Computed values

When AuPd in P3m1 is calculated with rev-vdW-DF2, the volume is 16.4 Å³/atom.